First-principles data

According to PBEsol, with HSE06's band energies, Y₄C₃ (I4̄3d) (carriers: electrons) has a μ_e (best axis, full e–ph matrix elements) of 120 cm²/(V s), an electron mobility weighted by the density-of-states effective mass to the power 3/2 of 80 cm²/(V s), an electron momentum relaxation time of 25 fs, an n-type Seebeck coefficient magnitude predicted by that model for 10¹⁸ carriers/cm³ of 420 μV K⁻¹, a percentage of n-type resistivity due to acoustic-phonon scattering, rounded to the nearest 5% of 15 % and an electron density-of-states effective mass (HSE06) of 0.75 m_e.

According to PBEsol, with HSE06's band energies, Zn₂GeSiN₄ (I4̄) (carriers: electrons) has a μ_e (best axis, full e–ph matrix elements) of 680 cm²/(V s), a basal-plane electron mobility (tetragonal, trigonal or hexagonal crystal) of 670 cm²/(V s), an electron mobility along the c axis of a tetragonal, trigonal or hexagonal crystal of 680 cm²/(V s), an electron mobility weighted by the density-of-states effective mass to the power 3/2 of 99 cm²/(V s), an electron momentum relaxation time of 110 fs and an n-type Seebeck coefficient magnitude predicted by that model for 10¹⁸ carriers/cm³ of 280 μV K⁻¹.

At the PBEsol, with HSE06's band energies level, Zn₂GaAsS₂ (Cmc2₁) (carriers: electrons) shows a μ_e (best axis, full e–ph matrix elements) of 970 cm²/(V s), an electron mobility weighted by the density-of-states effective mass to the power 3/2 of 55 cm²/(V s), an electron momentum relaxation time of 83 fs, an n-type Seebeck coefficient magnitude predicted by that model for 10¹⁸ carriers/cm³ of 210 μV K⁻¹, a percentage of n-type resistivity due to acoustic-phonon scattering, rounded to the nearest 5% of 0.00 % and an electron density-of-states effective mass (HSE06) of 0.16 m_e.

At the PBEsol, with HSE06's band energies level, FeOCl-type titanium nitride bromide (carriers: electrons) shows a μ_e (best axis, full e–ph matrix elements) of 110 cm²/(V s), an electron mobility weighted by the density-of-states effective mass to the power 3/2 of 120 cm²/(V s), an electron momentum relaxation time of 21 fs, an n-type Seebeck coefficient magnitude predicted by that model for 10¹⁸ carriers/cm³ of 450 μV K⁻¹, a percentage of n-type resistivity due to acoustic-phonon scattering, rounded to the nearest 5% of 0.00 % and an electron density-of-states effective mass (HSE06) of 1.41 m_e.

According to PBEsol, with HSE06's band energies, Zn₂GaTaN₄ (I4̄) (carriers: electrons) has a μ_e (best axis, full e–ph matrix elements) of 220 cm²/(V s), a basal-plane electron mobility (tetragonal, trigonal or hexagonal crystal) of 220 cm²/(V s), an electron mobility along the c axis of a tetragonal, trigonal or hexagonal crystal of 140 cm²/(V s), an electron mobility weighted by the density-of-states effective mass to the power 3/2 of 92 cm²/(V s), an electron momentum relaxation time of 65 fs and an n-type Seebeck coefficient magnitude predicted by that model for 10¹⁸ carriers/cm³ of 380 μV K⁻¹.

At the PBEsol, with HSE06's band energies level, rutile germanium oxide (carriers: electrons) shows a μ_e (best axis, full e–ph matrix elements) of 500 cm²/(V s), a basal-plane electron mobility (tetragonal, trigonal or hexagonal crystal) of 360 cm²/(V s), an electron mobility along the c axis of a tetragonal, trigonal or hexagonal crystal of 500 cm²/(V s), an electron mobility weighted by the density-of-states effective mass to the power 3/2 of 59 cm²/(V s), an electron momentum relaxation time of 65 fs and an n-type Seebeck coefficient magnitude predicted by that model for 10¹⁸ carriers/cm³ of 280 μV K⁻¹.

At the PBEsol, with HSE06's band energies level, LiHoS₂ (R3̄m) (carriers: electrons) shows a μ_e (best axis, full e–ph matrix elements) of 91 cm²/(V s), a basal-plane electron mobility (tetragonal, trigonal or hexagonal crystal) of 91 cm²/(V s), a mobility of electrons parallel to the crystallographic c axis of 72 cm²/(V s), an electron mobility weighted by the density-of-states effective mass to the power 3/2 of 98 cm²/(V s), an electron momentum relaxation time of 21 fs and an n-type Seebeck coefficient magnitude predicted by that model for 10¹⁸ carriers/cm³ of 460 μV K⁻¹.

At the PBEsol, with HSE06's band energies level, ZnIn₂GeP₄ (I4̄2m) (carriers: electrons) shows a μ_e (best axis, full e–ph matrix elements) of 1700 cm²/(V s), a basal-plane electron mobility (tetragonal, trigonal or hexagonal crystal) of 1700 cm²/(V s), an electron mobility along the c axis of a tetragonal, trigonal or hexagonal crystal of 1500 cm²/(V s), an electron mobility weighted by the density-of-states effective mass to the power 3/2 of 140 cm²/(V s), an electron momentum relaxation time of 170 fs and an n-type Seebeck coefficient magnitude predicted by that model for 10¹⁸ carriers/cm³ of 260 μV K⁻¹.